Relaxed structures from a DFT study of H2 adsorbed on Mo(110) precovered with 2.3 acac per nm²

They can include metastable forms and reference structures, such as a clean host or a free molecule. Learned potentials proposed many of the starting structures, and made any amorphous part.

A slab (C20H30Mo100O8), relaxed in rev-vdW-DF2 with the first 50 atoms held:
158
Lattice="13.6343 0 0 -4.5448 12.8545 0 0 0 25" pbc="T T F"
Mo 0 0 6
Mo 2.727 0 6
Mo 5.454 0 6
Mo 8.181 0 6
Mo 10.907 0 6
Mo -0.909 2.571 6
Mo 1.818 2.571 6
Mo 4.545 2.571 6
Mo 7.272 2.571 6
Mo 9.998 2.571 6
Mo -1.818 5.142 6
Mo 0.909 5.142 6
Mo 3.636 5.142 6
Mo 6.363 5.142 6
Mo 9.089 5.142 6
Mo -2.727 7.713 6
Mo 0 7.713 6
Mo 2.727 7.713 6
Mo 5.454 7.713 6
Mo 8.181 7.713 6
Mo -3.636 10.284 6
Mo -0.909 10.284 6
Mo 1.818 10.284 6
Mo 4.545 10.284 6
Mo 7.272 10.284 6
Mo 0.909 1.286 8.226
Mo 3.636 1.286 8.226
Mo 6.363 1.286 8.226
Mo 9.089 1.286 8.226
Mo 11.816 1.286 8.226
Mo 0 3.856 8.226
Mo 2.727 3.856 8.226
Mo 5.454 3.856 8.226
Mo 8.181 3.856 8.226
Mo 10.907 3.856 8.226
Mo -0.909 6.427 8.226
Mo 1.818 6.427 8.226
Mo 4.545 6.427 8.226
Mo 7.272 6.427 8.226
Mo 9.999 6.427 8.226
Mo -1.818 8.998 8.226
Mo 0.909 8.998 8.226
Mo 3.636 8.998 8.226
Mo 6.363 8.998 8.226
Mo 9.089 8.998 8.226
Mo -2.727 11.569 8.226
Mo 0 11.569 8.226
Mo 2.727 11.569 8.226
Mo 5.454 11.569 8.226
Mo 8.181 11.569 8.226
Mo 5.474 0.021 10.43
Mo 10.906 0.002 10.444
Mo 7.274 2.574 10.448
Mo 9.999 2.557 10.425
Mo 0.924 5.172 10.435
Mo 6.384 5.153 10.423
Mo -0.005 7.718 10.413
Mo 5.462 7.685 10.412
Mo 10.904 7.697 10.445
Mo -3.607 10.313 10.421
Mo 3.664 12.845 10.429
Mo 2.752 0.011 10.472
Mo -0.905 2.567 10.475
Mo 1.805 2.556 10.474
Mo 4.518 2.581 10.492
Mo 3.635 5.118 10.488
Mo 9.094 5.133 10.46
Mo 11.815 5.128 10.47
Mo 2.734 7.718 10.468
Mo 8.162 7.718 10.476
Mo -0.907 10.288 10.478
Mo 1.804 10.303 10.472
Mo 4.546 10.292 10.47
Mo 7.263 10.277 10.49
Mo -4.518 12.853 10.462
Mo 6.381 1.264 12.525
Mo 3.649 8.953 12.543
Mo 9.127 1.229 12.648
Mo 11.781 1.291 12.604
Mo 0.012 3.828 12.645
Mo 8.15 3.846 12.592
Mo -0.9 6.402 12.634
Mo 1.768 6.391 12.621
Mo 4.532 6.367 12.63
Mo 9.983 6.423 12.58
Mo -1.824 8.98 12.607
Mo 9.126 8.984 12.613
Mo 2.691 11.539 12.636
Mo 8.125 11.457 12.62
Mo -2.734 11.554 12.649
Mo 0.856 1.163 12.685
Mo 3.673 1.357 12.669
Mo 10.856 3.784 12.665
Mo 2.668 3.865 12.687
Mo 5.574 3.886 12.669
Mo 7.348 6.431 12.659
Mo 0.83 8.901 12.651
Mo 6.204 8.904 12.678
Mo 5.45 11.515 12.712
Mo 0.021 11.65 12.707
O 2.345 9.867 14.028
O 11.287 5.53 14.068
O 13.157 1.299 14.327
O 3.665 2.853 14.261
O 2.441 5.329 14.315
O 7.095 7.854 14.295
O -2.264 10.302 14.318
H 8.656 1.779 14.389
O 5.807 10.282 14.354
H 9.143 1.031 14.509
C -1.197 3.561 14.474
C -1.075 5.03 14.539
C 0.11 10.317 14.467
C 1.466 10.905 14.538
C -0.089 2.616 14.638
C 8.278 8.543 14.628
C 8.246 10.023 14.585
C 7.043 10.907 14.617
C -1.132 11.075 14.639
H 11.411 3.156 14.74
C 4.827 3.512 14.711
C 3.689 5.897 14.667
H 0.057 9.211 14.725
C 4.804 4.964 14.775
H 9.078 10.442 15.164
H 5.662 5.373 15.319
H 5.811 1.711 15.363
H 9.21 6.815 15.531
H 2.802 7.693 15.478
H -0.734 6.854 15.636
H 3.074 11.854 15.63
H 1.66 1.938 15.692
C 5.6 2.728 15.738
C 3.574 6.955 15.743
C 9.052 7.884 15.745
H -2.37 12.469 15.697
H 6.137 12.554 15.68
C 0.854 2.675 15.814
C -0.595 5.77 15.767
C 2.037 11.521 15.795
C 6.963 11.839 15.806
C -1.395 11.975 15.823
H 1.326 3.661 15.902
H 0.476 5.591 15.93
H 4.529 7.489 15.861
H 10.033 8.364 15.873
H 7.893 12.413 15.916
H -0.633 12.76 15.917
H 6.56 3.214 15.961
H 1.445 12.391 16.105
H 2.035 10.782 16.617
H 0.305 2.45 16.748
H 5.017 2.639 16.676
H -1.16 5.447 16.661
H 3.305 6.494 16.713
H 8.489 7.969 16.693
H 6.785 11.252 16.726
H -1.419 11.387 16.76

A slab (C20H30Mo100O8), relaxed in rev-vdW-DF2 with the first 50 atoms held:
158
Lattice="13.6343 0 0 -4.5448 12.8545 0 0 0 25" pbc="T T F"
Mo 0 0 6
Mo 2.727 0 6
Mo 5.454 0 6
Mo 8.181 0 6
Mo 10.907 0 6
Mo -0.909 2.571 6
Mo 1.818 2.571 6
Mo 4.545 2.571 6
Mo 7.272 2.571 6
Mo 9.998 2.571 6
Mo -1.818 5.142 6
Mo 0.909 5.142 6
Mo 3.636 5.142 6
Mo 6.363 5.142 6
Mo 9.089 5.142 6
Mo -2.727 7.713 6
Mo 0 7.713 6
Mo 2.727 7.713 6
Mo 5.454 7.713 6
Mo 8.181 7.713 6
Mo -3.636 10.284 6
Mo -0.909 10.284 6
Mo 1.818 10.284 6
Mo 4.545 10.284 6
Mo 7.272 10.284 6
Mo 0.909 1.286 8.226
Mo 3.636 1.286 8.226
Mo 6.363 1.286 8.226
Mo 9.089 1.286 8.226
Mo 11.816 1.286 8.226
Mo 0 3.856 8.226
Mo 2.727 3.856 8.226
Mo 5.454 3.856 8.226
Mo 8.181 3.856 8.226
Mo 10.907 3.856 8.226
Mo -0.909 6.427 8.226
Mo 1.818 6.427 8.226
Mo 4.545 6.427 8.226
Mo 7.272 6.427 8.226
Mo 9.999 6.427 8.226
Mo -1.818 8.998 8.226
Mo 0.909 8.998 8.226
Mo 3.636 8.998 8.226
Mo 6.363 8.998 8.226
Mo 9.089 8.998 8.226
Mo -2.727 11.569 8.226
Mo 0 11.569 8.226
Mo 2.727 11.569 8.226
Mo 5.454 11.569 8.226
Mo 8.181 11.569 8.226
Mo 10.895 0.004 10.442
Mo 13.601 0.006 10.439
Mo 7.241 2.541 10.424
Mo 3.641 5.137 10.418
Mo 6.371 5.161 10.447
Mo 11.806 5.165 10.41
Mo 2.716 7.679 10.431
Mo 10.886 7.713 10.437
Mo -3.63 10.281 10.443
Mo 7.282 10.301 10.444
Mo -1.846 12.828 10.434
Mo 8.145 0.002 10.461
Mo 1.835 2.552 10.472
Mo 4.543 2.567 10.478
Mo 10.005 2.577 10.489
Mo 12.723 2.564 10.468
Mo 0.903 5.133 10.462
Mo 9.112 5.14 10.479
Mo 0.002 7.739 10.484
Mo 5.453 7.722 10.468
Mo 8.172 7.719 10.452
Mo -0.883 10.278 10.491
Mo 1.832 10.294 10.475
Mo 4.539 10.29 10.476
Mo 0.881 12.84 10.472
Mo -0.012 3.898 12.543
Mo -2.779 11.602 12.532
Mo 0.93 1.317 12.647
Mo 9.141 1.393 12.625
Mo 5.458 3.872 12.605
Mo 8.148 3.872 12.611
Mo 2.805 3.95 12.648
Mo 7.285 6.426 12.582
Mo -0.892 6.479 12.614
Mo 1.869 6.462 12.626
Mo 4.548 6.467 12.629
Mo 3.622 9.022 12.646
Mo 5.495 11.567 12.605
Mo 8.14 11.622 12.569
Mo 3.609 1.202 12.712
Mo 6.363 1.29 12.655
Mo 11.827 1.317 12.699
Mo 11.069 3.941 12.681
Mo 9.93 6.406 12.662
Mo -1.91 8.974 12.701
Mo 0.965 8.952 12.669
Mo 9.121 9.001 12.668
Mo 6.391 9.075 12.658
Mo -0.042 11.509 12.656
Mo 2.777 11.691 12.691
O 1.288 2.981 14.034
O 5.998 7.344 14.075
O -0.185 9.921 14.147
O 5.902 2.557 14.318
O 11.453 2.552 14.345
O 10.19 4.995 14.304
O 1.219 7.527 14.337
O 4.096 11.554 14.331
H 8.729 9.458 14.448
C 2.173 1.944 14.54
C 3.526 2.537 14.47
C 4.71 7.824 14.538
H 9.247 8.723 14.511
C 4.815 9.297 14.482
C 4.772 1.781 14.637
C 10.208 1.94 14.613
C 9.02 2.839 14.6
C 8.999 4.316 14.63
C 3.696 10.236 14.629
H 3.577 3.641 14.732
C -0.008 6.905 14.658
C -1.175 7.779 14.752
C -1.257 9.235 14.757
H 5.827 9.715 14.761
H 8.182 2.426 15.175
H -2.011 7.324 15.296
H 0.939 5.142 15.475
H 8.067 6.056 15.515
H -2.243 10.997 15.5
H 11.106 0.264 15.633
H 0.569 0.99 15.633
H 4.367 5.993 15.624
H 6.011 0.381 15.689
C 8.219 4.988 15.736
C 0.133 5.845 15.729
H 1.929 10.906 15.66
C 5.038 0.879 15.82
C 10.294 0.991 15.788
C 1.607 1.319 15.795
H -0.801 5.271 15.831
C 4.234 7.077 15.762
C 2.738 10.173 15.794
H 4.273 0.098 15.918
H 9.357 0.431 15.91
H 7.236 4.513 15.861
H 3.166 7.263 15.931
H 2.274 9.182 15.876
C -1.925 10.003 15.858
H 2.197 0.443 16.091
H -2.813 9.469 16.219
H 1.619 2.05 16.625
H 10.5 1.562 16.713
H 8.775 4.908 16.69
H 0.367 6.312 16.705
H 4.807 7.392 16.654
H -1.229 10.142 16.707
H 3.27 10.404 16.736
H 5.07 1.468 16.757

A slab (C20H30Mo100O8), relaxed in rev-vdW-DF2 with the first 50 atoms held:
158
Lattice="13.6343 0 0 -4.5448 12.8545 0 0 0 25" pbc="T T F"
Mo 0 0 6
Mo 2.727 0 6
Mo 5.454 0 6
Mo 8.181 0 6
Mo 10.907 0 6
Mo -0.909 2.571 6
Mo 1.818 2.571 6
Mo 4.545 2.571 6
Mo 7.272 2.571 6
Mo 9.998 2.571 6
Mo -1.818 5.142 6
Mo 0.909 5.142 6
Mo 3.636 5.142 6
Mo 6.363 5.142 6
Mo 9.089 5.142 6
Mo -2.727 7.713 6
Mo 0 7.713 6
Mo 2.727 7.713 6
Mo 5.454 7.713 6
Mo 8.181 7.713 6
Mo -3.636 10.284 6
Mo -0.909 10.284 6
Mo 1.818 10.284 6
Mo 4.545 10.284 6
Mo 7.272 10.284 6
Mo 0.909 1.286 8.226
Mo 3.636 1.286 8.226
Mo 6.363 1.286 8.226
Mo 9.089 1.286 8.226
Mo 11.816 1.286 8.226
Mo 0 3.856 8.226
Mo 2.727 3.856 8.226
Mo 5.454 3.856 8.226
Mo 8.181 3.856 8.226
Mo 10.907 3.856 8.226
Mo -0.909 6.427 8.226
Mo 1.818 6.427 8.226
Mo 4.545 6.427 8.226
Mo 7.272 6.427 8.226
Mo 9.999 6.427 8.226
Mo -1.818 8.998 8.226
Mo 0.909 8.998 8.226
Mo 3.636 8.998 8.226
Mo 6.363 8.998 8.226
Mo 9.089 8.998 8.226
Mo -2.727 11.569 8.226
Mo 0 11.569 8.226
Mo 2.727 11.569 8.226
Mo 5.454 11.569 8.226
Mo 8.181 11.569 8.226
Mo 4.553 2.582 10.408
Mo 7.271 2.567 10.445
Mo 10.003 2.583 10.405
Mo -1.822 5.15 10.42
Mo 3.64 5.113 10.412
Mo 9.084 5.136 10.426
Mo 8.211 7.743 10.426
Mo -0.883 10.31 10.425
Mo 1.83 10.294 10.41
Mo 7.298 10.283 10.445
Mo 2.696 0.013 10.499
Mo 5.462 0.005 10.456
Mo 1.81 2.55 10.507
Mo -0.908 2.587 10.454
Mo 0.915 5.136 10.476
Mo 6.339 5.152 10.479
Mo -2.722 7.72 10.48
Mo -0.02 7.725 10.469
Mo 2.718 7.713 10.464
Mo 5.449 7.699 10.478
Mo -3.6 10.289 10.46
Mo 4.538 10.264 10.458
Mo 3.657 12.834 10.489
Mo 6.351 12.845 10.494
Mo 9.073 12.842 10.465
Mo 0.056 11.569 12.542
Mo 6.321 1.339 12.578
Mo -0.078 3.816 12.64
Mo 8.202 3.831 12.577
Mo 10.912 3.887 12.612
Mo -0.947 6.394 12.642
Mo 1.827 6.368 12.56
Mo 7.316 6.412 12.595
Mo 9.982 6.43 12.607
Mo 6.342 8.915 12.648
Mo 0.914 9.005 12.645
Mo 3.568 8.96 12.611
Mo 9.074 9.01 12.645
Mo 8.166 11.455 12.618
Mo 11.76 1.247 12.659
Mo 0.8 1.255 12.709
Mo 3.756 1.318 12.679
Mo 9.055 1.38 12.674
Mo 2.72 3.805 12.665
Mo 5.505 3.876 12.66
Mo 4.38 6.357 12.698
Mo -1.774 9.102 12.705
Mo 5.469 11.46 12.673
Mo 2.73 11.577 12.656
Mo -2.676 11.654 12.66
O 0.569 7.335 14.043
O 4.147 12.024 14.222
O 1.746 0.227 14.307
O 0.64 2.749 14.287
O 5.338 5.309 14.278
O 4.179 7.832 14.271
O 9.595 7.765 14.311
O 6.903 11.752 14.27
H 11.346 3.839 14.454
H 10.479 4.016 14.453
C -1.666 7.779 14.476
C 6.542 5.961 14.631
C -0.312 8.359 14.56
C -2.908 8.535 14.639
C 11.544 0.252 14.676
C 8.902 0.484 14.694
C 2.944 0.866 14.696
C 1.886 3.288 14.686
H -1.728 6.666 14.702
C 6.547 7.422 14.681
C 5.432 8.372 14.654
C 10.269 0.968 14.76
C 2.968 2.318 14.792
H 7.423 7.802 15.217
H 10.342 1.892 15.34
H -0.606 11.912 15.337
H 6.882 0.741 15.399
H 3.833 2.69 15.351
H 7.492 4.164 15.359
H 1.016 5.078 15.523
H 9.506 9.993 15.641
H 4.537 10.074 15.638
H 8.915 12.813 15.635
C 3.714 0.068 15.72
C 7.331 5.21 15.676
H 1.293 9.307 15.658
C 12.493 0.439 15.837
C 7.915 0.89 15.757
C 1.764 4.317 15.787
H 8.31 5.681 15.838
C 0.258 8.969 15.821
C 5.317 9.322 15.823
C -3.184 9.451 15.808
H 2.727 4.825 15.944
H -2.392 10.2 15.936
H 4.665 0.556 15.97
H 12.684 1.508 16.01
H 8.037 1.949 16.024
H 6.266 9.856 15.979
H -0.337 9.833 16.14
H 6.777 5.195 16.634
H 0.255 8.222 16.636
H -1.43 12.819 16.646
H 8.059 0.277 16.668
H 1.459 3.835 16.735
H 5.066 8.761 16.742
H 10.36 8.866 16.743
H 12.056 0.002 16.755

A slab (C20H30Mo100O8), relaxed in rev-vdW-DF2 with the first 50 atoms held:
158
Lattice="13.6343 0 0 -4.5448 12.8545 0 0 0 25" pbc="T T F"
Mo 0 0 6
Mo 2.727 0 6
Mo 5.454 0 6
Mo 8.181 0 6
Mo 10.907 0 6
Mo -0.909 2.571 6
Mo 1.818 2.571 6
Mo 4.545 2.571 6
Mo 7.272 2.571 6
Mo 9.998 2.571 6
Mo -1.818 5.142 6
Mo 0.909 5.142 6
Mo 3.636 5.142 6
Mo 6.363 5.142 6
Mo 9.089 5.142 6
Mo -2.727 7.713 6
Mo 0 7.713 6
Mo 2.727 7.713 6
Mo 5.454 7.713 6
Mo 8.181 7.713 6
Mo -3.636 10.284 6
Mo -0.909 10.284 6
Mo 1.818 10.284 6
Mo 4.545 10.284 6
Mo 7.272 10.284 6
Mo 0.909 1.286 8.226
Mo 3.636 1.286 8.226
Mo 6.363 1.286 8.226
Mo 9.089 1.286 8.226
Mo 11.816 1.286 8.226
Mo 0 3.856 8.226
Mo 2.727 3.856 8.226
Mo 5.454 3.856 8.226
Mo 8.181 3.856 8.226
Mo 10.907 3.856 8.226
Mo -0.909 6.427 8.226
Mo 1.818 6.427 8.226
Mo 4.545 6.427 8.226
Mo 7.272 6.427 8.226
Mo 9.999 6.427 8.226
Mo -1.818 8.998 8.226
Mo 0.909 8.998 8.226
Mo 3.636 8.998 8.226
Mo 6.363 8.998 8.226
Mo 9.089 8.998 8.226
Mo -2.727 11.569 8.226
Mo 0 11.569 8.226
Mo 2.727 11.569 8.226
Mo 5.454 11.569 8.226
Mo 8.181 11.569 8.226
Mo 5.483 0.028 10.447
Mo 8.192 0.001 10.441
Mo 10.907 0.004 10.445
Mo 9.998 2.556 10.423
Mo 0.926 5.161 10.441
Mo 6.38 5.165 10.426
Mo -0.012 7.711 10.412
Mo 5.454 7.7 10.411
Mo 10.901 7.685 10.443
Mo -3.612 10.312 10.423
Mo 2.74 0.014 10.463
Mo -0.903 2.564 10.486
Mo 1.802 2.564 10.462
Mo 4.551 2.573 10.486
Mo 7.274 2.585 10.471
Mo -1.81 5.119 10.481
Mo 3.654 5.126 10.467
Mo 9.098 5.128 10.465
Mo 2.724 7.715 10.462
Mo 8.163 7.718 10.475
Mo -0.913 10.282 10.464
Mo 1.806 10.3 10.462
Mo 4.543 10.298 10.471
Mo 7.263 10.277 10.496
Mo -4.516 12.851 10.465
Mo 3.644 8.957 12.543
Mo 9.11 1.245 12.632
Mo 3.597 1.331 12.612
Mo 11.809 1.292 12.595
Mo 2.736 3.81 12.65
Mo 8.194 3.86 12.598
Mo -0.904 6.388 12.642
Mo 1.784 6.429 12.574
Mo 4.518 6.357 12.611
Mo 7.351 6.417 12.641
Mo 9.995 6.42 12.586
Mo -1.835 8.964 12.596
Mo 9.125 8.974 12.607
Mo -0.029 11.543 12.634
Mo 2.663 11.535 12.629
Mo 8.126 11.459 12.618
Mo 0.898 1.183 12.69
Mo 6.324 1.244 12.66
Mo 0.033 3.836 12.704
Mo 10.86 3.781 12.672
Mo 5.532 3.908 12.697
Mo 0.832 8.868 12.654
Mo 6.178 8.882 12.685
Mo -2.727 11.53 12.675
Mo 5.448 11.526 12.71
O 2.352 9.887 14.039
O 11.294 5.521 14.082
O 3.12 5.563 14.095
O 13.163 1.277 14.325
O 5.028 1.355 14.326
O 7.1 7.847 14.283
O -2.286 10.248 14.33
O 5.803 10.281 14.343
H 8.873 1.765 14.411
C 0.098 10.307 14.449
H 9.279 0.958 14.468
C -1.217 3.533 14.502
C 4.298 3.603 14.494
C 1.449 10.91 14.522
C -1.073 5 14.551
C 4.398 5.075 14.56
C 8.276 8.539 14.625
C 8.243 10.018 14.57
C 7.04 10.904 14.609
C -1.164 11.046 14.62
C -0.102 2.596 14.661
C 5.414 2.669 14.659
H 3.276 3.18 14.731
H 0.058 9.21 14.735
H 11.388 3.139 14.763
H 9.076 10.438 15.146
H 9.202 6.814 15.538
H -0.689 6.837 15.613
H 4.825 6.923 15.595
H 3.041 11.865 15.624
H 1.628 1.906 15.741
C 9.042 7.884 15.749
H -2.417 12.413 15.694
H 6.136 12.535 15.701
H 7.122 1.956 15.756
C -0.574 5.753 15.765
C 4.893 5.839 15.765
C 1.987 11.577 15.766
C 6.965 11.82 15.811
C -1.418 11.96 15.794
H -0.682 12.772 15.843
C 0.801 2.622 15.871
C 6.328 2.707 15.86
H 0.494 5.558 15.932
H 10.021 8.365 15.883
H 7.894 12.395 15.921
H 1.234 3.617 16.037
H 6.804 3.688 15.975
H 5.948 5.608 15.961
H 1.413 12.484 15.991
H 1.928 10.887 16.627
H -1.141 5.46 16.668
H 4.297 5.578 16.659
H 8.472 7.969 16.694
H 6.795 11.222 16.725
H -1.389 11.386 16.739
H 0.234 2.332 16.775
H 5.758 2.482 16.782

A slab (C20H30Mo100O8), relaxed in rev-vdW-DF2 with the first 50 atoms held:
158
Lattice="13.6343 0 0 -4.5448 12.8545 0 0 0 25" pbc="T T F"
Mo 0 0 6
Mo 2.727 0 6
Mo 5.454 0 6
Mo 8.181 0 6
Mo 10.907 0 6
Mo -0.909 2.571 6
Mo 1.818 2.571 6
Mo 4.545 2.571 6
Mo 7.272 2.571 6
Mo 9.998 2.571 6
Mo -1.818 5.142 6
Mo 0.909 5.142 6
Mo 3.636 5.142 6
Mo 6.363 5.142 6
Mo 9.089 5.142 6
Mo -2.727 7.713 6
Mo 0 7.713 6
Mo 2.727 7.713 6
Mo 5.454 7.713 6
Mo 8.181 7.713 6
Mo -3.636 10.284 6
Mo -0.909 10.284 6
Mo 1.818 10.284 6
Mo 4.545 10.284 6
Mo 7.272 10.284 6
Mo 0.909 1.286 8.226
Mo 3.636 1.286 8.226
Mo 6.363 1.286 8.226
Mo 9.089 1.286 8.226
Mo 11.816 1.286 8.226
Mo 0 3.856 8.226
Mo 2.727 3.856 8.226
Mo 5.454 3.856 8.226
Mo 8.181 3.856 8.226
Mo 10.907 3.856 8.226
Mo -0.909 6.427 8.226
Mo 1.818 6.427 8.226
Mo 4.545 6.427 8.226
Mo 7.272 6.427 8.226
Mo 9.999 6.427 8.226
Mo -1.818 8.998 8.226
Mo 0.909 8.998 8.226
Mo 3.636 8.998 8.226
Mo 6.363 8.998 8.226
Mo 9.089 8.998 8.226
Mo -2.727 11.569 8.226
Mo 0 11.569 8.226
Mo 2.727 11.569 8.226
Mo 5.454 11.569 8.226
Mo 8.181 11.569 8.226
Mo 2.733 0.02 10.418
Mo 8.201 0.007 10.416
Mo 10.919 0.004 10.444
Mo 1.816 2.562 10.41
Mo 7.254 2.556 10.422
Mo 9.982 2.566 10.436
Mo 6.388 5.172 10.431
Mo -2.693 7.75 10.44
Mo -0.006 7.741 10.422
Mo 4.518 2.584 10.475
Mo 12.719 2.566 10.465
Mo 0.9 5.147 10.461
Mo 3.635 5.132 10.484
Mo 9.09 5.141 10.47
Mo 11.802 5.152 10.457
Mo 2.719 7.695 10.463
Mo 5.476 7.711 10.451
Mo 8.203 7.719 10.452
Mo -3.637 10.288 10.489
Mo -0.9 10.305 10.479
Mo 1.837 10.26 10.494
Mo 4.538 10.27 10.509
Mo 7.248 10.277 10.463
Mo -4.536 12.837 10.475
Mo 0.909 12.845 10.457
Mo 0.873 1.239 12.618
Mo 3.686 1.301 12.63
Mo 6.41 1.256 12.575
Mo 9.083 1.287 12.552
Mo 11.743 1.284 12.602
Mo 0.007 3.805 12.56
Mo 5.496 3.825 12.593
Mo 8.157 3.819 12.609
Mo -0.933 6.425 12.632
Mo 1.744 6.414 12.59
Mo 9.982 6.413 12.621
Mo 6.378 8.897 12.626
Mo 0.904 9.017 12.649
Mo 9.068 9.049 12.604
Mo -0.009 11.641 12.6
Mo 2.539 3.768 12.713
Mo 10.869 3.765 12.672
Mo 4.543 6.345 12.662
Mo 7.257 6.408 12.676
Mo 3.646 8.89 12.693
Mo -1.818 8.994 12.669
Mo 8.141 11.518 12.655
Mo -2.663 11.627 12.713
Mo 5.415 11.558 12.71
Mo 2.716 11.685 12.678
O 13.107 0.422 14.076
O -1.237 4.785 14.053
O 2.431 5.297 14.224
O 2.331 9.475 14.244
O 3.508 2.72 14.278
O 7.763 5.131 14.324
O -3.181 9.059 14.31
O 5.088 9.234 14.258
C 10.143 5.204 14.455
C 11.494 5.801 14.536
C -3.92 11.308 14.489
C 4.72 3.354 14.632
C 8.879 5.935 14.617
C -3.808 12.776 14.56
H 10.093 4.101 14.723
C 4.757 4.805 14.72
C 3.684 5.795 14.668
C -2.816 10.369 14.677
C 5.178 10.578 14.703
C 2.534 10.802 14.684
H 8.681 10.888 14.693
C 3.905 11.295 14.767
H 5.669 1.522 15.269
H 5.646 5.158 15.251
H 0.512 11.175 15.338
H 3.967 12.222 15.346
H 1.148 1.772 15.591
C 5.524 2.557 15.632
H -0.557 6.768 15.641
H 7.631 7.345 15.65
H 2.809 7.52 15.63
H 7.032 10.174 15.722
C 1.541 11.24 15.726
C 1.231 0.689 15.763
H 6.51 3.011 15.796
C -1.608 6.472 15.78
C 3.556 6.741 15.838
C 8.609 6.855 15.783
H -1.117 9.679 15.808
H 2.292 0.475 15.948
H 9.368 7.641 15.861
C -1.967 10.368 15.923
C 6.094 10.721 15.897
H 9.305 1.73 16.033
H 4.516 7.242 16.029
H -2.19 7.373 16.004
H 1.727 12.279 16.029
H 6.333 11.779 16.082
H -1.576 11.366 16.152
H 4.985 2.503 16.599
H -1.668 5.78 16.64
H 1.611 10.59 16.62
H 0.646 0.424 16.662
H 3.256 6.186 16.747
H 8.588 6.275 16.725
H 9.178 1.626 16.769
H -2.573 10.029 16.785
H 5.618 10.303 16.804

A slab (C20H30Mo100O8), relaxed in rev-vdW-DF2 with the first 50 atoms held:
158
Lattice="13.6343 0 0 -4.5448 12.8545 0 0 0 25" pbc="T T F"
Mo 0 0 6
Mo 2.727 0 6
Mo 5.454 0 6
Mo 8.181 0 6
Mo 10.907 0 6
Mo -0.909 2.571 6
Mo 1.818 2.571 6
Mo 4.545 2.571 6
Mo 7.272 2.571 6
Mo 9.998 2.571 6
Mo -1.818 5.142 6
Mo 0.909 5.142 6
Mo 3.636 5.142 6
Mo 6.363 5.142 6
Mo 9.089 5.142 6
Mo -2.727 7.713 6
Mo 0 7.713 6
Mo 2.727 7.713 6
Mo 5.454 7.713 6
Mo 8.181 7.713 6
Mo -3.636 10.284 6
Mo -0.909 10.284 6
Mo 1.818 10.284 6
Mo 4.545 10.284 6
Mo 7.272 10.284 6
Mo 0.909 1.286 8.226
Mo 3.636 1.286 8.226
Mo 6.363 1.286 8.226
Mo 9.089 1.286 8.226
Mo 11.816 1.286 8.226
Mo 0 3.856 8.226
Mo 2.727 3.856 8.226
Mo 5.454 3.856 8.226
Mo 8.181 3.856 8.226
Mo 10.907 3.856 8.226
Mo -0.909 6.427 8.226
Mo 1.818 6.427 8.226
Mo 4.545 6.427 8.226
Mo 7.272 6.427 8.226
Mo 9.999 6.427 8.226
Mo -1.818 8.998 8.226
Mo 0.909 8.998 8.226
Mo 3.636 8.998 8.226
Mo 6.363 8.998 8.226
Mo 9.089 8.998 8.226
Mo -2.727 11.569 8.226
Mo 0 11.569 8.226
Mo 2.727 11.569 8.226
Mo 5.454 11.569 8.226
Mo 8.181 11.569 8.226
Mo 10.917 0.002 10.44
Mo 9.995 2.548 10.435
Mo 0.926 5.161 10.443
Mo 6.377 5.167 10.423
Mo -0.013 7.712 10.413
Mo 5.453 7.703 10.41
Mo 10.9 7.686 10.443
Mo -3.613 10.312 10.425
Mo 2.74 0.015 10.463
Mo 5.485 0.028 10.45
Mo 8.196 0.008 10.453
Mo -0.903 2.564 10.494
Mo 1.804 2.563 10.459
Mo 4.552 2.571 10.484
Mo 7.271 2.589 10.466
Mo -1.806 5.123 10.48
Mo 3.654 5.126 10.468
Mo 9.099 5.124 10.468
Mo 2.724 7.713 10.463
Mo 8.164 7.718 10.474
Mo -0.916 10.282 10.464
Mo 1.803 10.297 10.458
Mo 4.54 10.299 10.471
Mo 7.261 10.278 10.492
Mo -4.513 12.852 10.466
Mo 3.639 8.957 12.542
Mo 9.104 1.243 12.561
Mo 3.611 1.33 12.613
Mo 11.781 1.285 12.606
Mo 2.739 3.801 12.649
Mo 8.202 3.851 12.592
Mo -0.91 6.38 12.639
Mo 1.78 6.427 12.571
Mo 4.517 6.357 12.612
Mo 7.348 6.419 12.635
Mo 9.995 6.422 12.589
Mo 0.83 8.876 12.647
Mo -1.836 8.965 12.595
Mo 9.118 8.979 12.606
Mo -0.032 11.541 12.634
Mo 2.665 11.544 12.642
Mo 8.12 11.46 12.617
Mo 0.888 1.179 12.692
Mo 6.35 1.261 12.68
Mo 0.035 3.836 12.705
Mo 10.846 3.773 12.695
Mo 5.538 3.907 12.697
Mo 6.177 8.879 12.676
Mo -2.725 11.533 12.681
Mo 5.448 11.543 12.702
O 2.357 9.892 14.042
O 3.125 5.549 14.086
O 11.291 5.505 14.084
O 5.034 1.346 14.335
O 13.161 1.266 14.326
O 7.094 7.848 14.279
O -2.288 10.242 14.334
O 5.773 10.272 14.33
C -1.209 3.525 14.506
C 4.311 3.594 14.501
C -1.066 4.994 14.547
C 0.098 10.307 14.451
C 1.45 10.911 14.526
C 4.407 5.069 14.555
C 8.262 8.547 14.627
C 8.217 10.025 14.571
C 7.006 10.904 14.595
C -1.167 11.044 14.619
C -0.093 2.584 14.657
C 5.43 2.661 14.652
H 0.057 9.213 14.743
H 11.402 3.13 14.786
H 3.294 3.172 14.751
H 9.042 10.453 15.155
H 9.196 6.828 15.539
H -0.688 6.836 15.603
H 4.823 6.922 15.589
H 3.036 11.862 15.639
H 1.642 1.896 15.733
H 7.211 1.99 15.656
H -2.42 12.414 15.693
H 6.071 12.537 15.654
C 6.388 2.702 15.819
C -0.57 5.753 15.759
C 4.893 5.837 15.762
C 9.033 7.897 15.751
C 1.982 11.573 15.776
C 6.91 11.836 15.785
C -1.422 11.959 15.794
H -0.684 12.768 15.843
C 0.813 2.608 15.865
H 6.83 3.699 15.941
H 0.498 5.562 15.929
H 10.01 8.382 15.882
H 7.829 12.427 15.895
H 1.242 3.605 16.031
H 5.947 5.611 15.965
H 1.409 12.481 16.001
H 1.915 10.879 16.633
H -1.138 5.462 16.662
H 4.291 5.577 16.652
H 8.465 7.98 16.697
H 6.74 11.248 16.706
H -1.396 11.384 16.738
H 0.248 2.316 16.77
H 5.866 2.429 16.757
H 11.443 2.362 18.331
H 11.932 2.088 18.83
